Computed values

According to DFT-HSE06, monoclinic Cr2Fe3Si3O12 [Cc] has a largest sphere-integrated Fe moment magnitude of 3.58 μ_B and a largest sphere-integrated Cr moment magnitude of 2.46 μ_B. According to DFT-HSE06, triclinic Co2TlCsBr8 [P-1] has a largest sphere-integrated Co moment magnitude of 2.86 μ_B and a largest sphere-integrated Br moment magnitude of 0.16 μ_B. According to DFT-HSE06, trigonal CrMn2O6 [P-31m] has a largest sphere-integrated Mn moment magnitude of 2.59 μ_B and a largest sphere-integrated Cr moment magnitude of 1.80 μ_B. According to DFT-HSE06, triclinic MnCoTlCl6 [P1] has a largest sphere-integrated Mn moment magnitude of 3.80 μ_B and a largest sphere-integrated Co moment magnitude of 2.67 μ_B. According to DFT-HSE06, monoclinic W2O2Te3Se4Cl8 [Cc] has a largest sphere-integrated W moment magnitude of 0.33 μ_B. According to DFT-HSE06, orthorhombic Co3La4O9 [Pnma] has a largest sphere-integrated Co moment magnitude of 2.52 μ_B. At the DFT-HSE06 level, Mn2HfSnO6 [R3] shows a largest sphere-integrated Mn moment magnitude of 4.19 μ_B. According to DFT-HSE06, monoclinic C10H9ClCuN2O5 [C2/m] has a largest sphere-integrated Cu moment magnitude of 0.73 μ_B. According to DFT-HSE06, monoclinic VCa2SrCl8 [P2/m] has a largest sphere-integrated V moment magnitude of 2.53 μ_B. According to DFT-HSE06, monoclinic MnP4O12 [P21] has a largest sphere-integrated Mn moment magnitude of 2.57 μ_B. At the DFT-HSE06 level, SrVO3 [P21/m] shows a largest sphere-integrated V moment magnitude of 0.74 μ_B. At the DFT-HSE06 level, monoclinic PaCeSr2N4 [P2/m] shows a largest sphere-integrated Ce moment magnitude of 0.89 μ_B. According to DFT-HSE06, triclinic USrTl2Br8 [P-1] has a largest sphere-integrated U moment magnitude of 1.94 μ_B. According to DFT-HSE06, CsMnFeCl6 [P312] has a largest sphere-integrated Mn moment magnitude of 4.48 μ_B and a largest sphere-integrated Fe moment magnitude of 4.12 μ_B. According to DFT-HSE06, trigonal VInTlBr6 [P-31c] has a largest sphere-integrated V moment magnitude of 2.57 μ_B. According to DFT-HSE06, monoclinic MoAg3I2Cl6 [C2/m] has a largest sphere-integrated Mo moment magnitude of 1.26 μ_B and a largest sphere-integrated I moment magnitude of 0.11 μ_B. According to DFT-HSE06, tetragonal OsK2CsO4 [I-4m2] has a largest sphere-integrated Os moment magnitude of 0.34 μ_B and a largest sphere-integrated O moment magnitude of 0.22 μ_B. According to DFT-HSE06, monoclinic Pd2CoNa2O6 [C2/m] has a largest sphere-integrated Co moment magnitude of 2.61 μ_B. At the DFT-HSE06 level, monoclinic HfAg3F9 [Cc] shows a largest sphere-integrated Ag moment magnitude of 0.59 μ_B and a largest sphere-integrated F moment magnitude of 0.23 μ_B. At the DFT-HSE06 level, monoclinic MnZn2Cl6 [C2/c] shows a largest sphere-integrated Mn moment magnitude of 4.45 μ_B. According to DFT-HSE06, trigonal CoZnSrF6 [P-31c] has a largest sphere-integrated Co moment magnitude of 2.66 μ_B. According to DFT-HSE06, hexagonal lanthanum monosulphide (LaS) [P63/mmc] has a largest sphere-integrated La moment magnitude of 0.15 μ_B. At the DFT-HSE06 level, monoclinic Pb2Tl3Br8 [C2/m] shows a largest sphere-integrated Br moment magnitude of 0.14 μ_B and a largest sphere-integrated Tl moment magnitude of 0.12 μ_B. According to DFT-HSE06, monoclinic C3H9Cl2CuNO2 [P21/c] has a largest sphere-integrated Cu moment magnitude of 0.72 μ_B.